Computed values

Compound & Space group & System & Functional & Remark & Formation energy from the elements [eV per atom] & experiment \\
\hline
trigonal BTaC$_2$ & P3m1, no. 156 & - & PBEsol & - & 0.6 & - \\
orthorhombic SnMoO$_4$F$_2$ & Pmmm, no. 47 & - & RPBE & - & -1.7 & - \\
monoclinic PbCd$_3$Se$_4$ & Cm, no. 8 & - & PET-OMat-S+D3(BJ) (machine-learned potential) & - & -0.5 & - \\
tetragonal PtPdNi$_2$ & I4/mmm, no. 139 & - & SevenNet-0 (machine-learned potential) & - & 0.0 & - \\
trigonal TiSi$_2$C$_3$ & P3m1, no. 156 & - & LDA & - & -0.1 & - \\
rhombohedral Li$_2$NbBiO$_6$ & R3, no. 146 & - & AM05 & doubtful: it includes the strain energy of another functional's geometry & -1.8 & - \\
YPd3N2I2 & Cc & - & PBEsol & - & -0.3 & - \\
hexagonal AgCu$_2$Co & P$\bar{6}$m2, no. 187 & - & r2SCAN & doubtful: it includes the strain energy of another functional's geometry & 0.2 & - \\
trigonal WSn$_2$S$_2$Se$_4$ & P3m1, no. 156 & - & rev-vdW-DF2 & - & -0.3 & - \\
ScSn2 & I41/amd & - & PBE & - & -0.5 & - \\
SiC & P-6m2 & - & MS2 & doubtful: it includes the strain energy of another functional's geometry & 1.2 & SiC (3C, F-43m): formation enthalpy = -62.7 kJ/mol (298 K) \\
trigonal AuInTe$_2$ & P3m1, no. 156 & - & PBE & - & -0.3 & - \\
rhombohedral yttria (Y$_2$O$_3$) & R$\bar{3}$m, no. 166 & - & PBE+rVV10L & doubtful: it includes the strain energy of another functional's geometry & -2.7 & Y2O3 (Ia-3): formation enthalpy = -1906.7 kJ/mol \\
trigonal InAlPSb & P3m1, no. 156 & - & MACE-MPA-0 (machine-learned potential) & - & -0.2 & - \\
tetragonal ScTiN$_2$ & P4/mmm, no. 123 & P4/mmm ordering, 22% unlike pairs & PBEsol & - & -2.0 & - \\
hexagonal W$_2$AlC & P6$_3$/mmc, no. 194 & - & MS2 & - & 0.1 & - \\
HgMnSSe & R3m & - & PET-OMat-S (machine-learned potential) & - & -0.4 & - \\
AlGa3N4 & P3m1 & - & PBEsol & - & -0.8 & - \\
hexagonal AuAg$_2$Bi & P$\bar{6}$m2, no. 187 & - & r2SCAN & - & 0.2 & - \\
orthorhombic indium(III) arsenide (InAs) & Cmcm, no. 63 & - & PBE+D3 & - & -0.1 & InAs (F-43m): formation enthalpy = -58.6 kJ/mol, or -0.304 eV/atom (298 K) \\
hexagonal SmCoNi$_3$C & P6/mmm, no. 191 & - & PBE & - & -0.1 & - \\
Cr2OSe & P-4m2 & - & LDA & not the ground state & -0.5 & - \\
Mn2Tl3V3O14 & P31m & - & PBE+U & - & -1.8 & - \\
KSn3P3 & Pnma & - & PET-MAD-S 1.6 (machine-learned potential) & - & -0.3 & - \\
Nb$_3$WS$_4$Se$_4$ & - & two-dimensional structure & PET-OMAD-S (machine-learned potential) & - & -0.9 & - \\
rhombohedral ordered Sn$_{0.5}$Si$_{0.5}$O$_2$ & R$\bar{3}$m, no. 166 & - & r2SCAN+rVV10 & doubtful: it includes the strain energy of another functional's geometry & -2.2 & - \\
InAl2Sb3 & Imm2 & - & PET-MAD-S 1.6 (machine-learned potential) & - & -0.3 & - \\
orthorhombic Ba$_3$Al$_2$In$_2$ & Immm, no. 71 & - & r2SCAN & - & -0.4 & - \\
TaNbP2 & P3m1 & - & PET-MAD-S 1.6 (machine-learned potential) & - & -0.2 & - \\
trigonal TiPtSSe$_3$ & P3m1, no. 156 & - & PBE+D3(BJ) & - & -0.8 & - \\
LaAl7N8 & P4/mmm & - & PBEsol & - & -1.0 & - \\
tetragonal ordered Cd$_{0.5}$Zn$_{0.5}$Se & P$\bar{4}$m2, no. 115 & - & PBE+D4 & - & -0.6 & - \\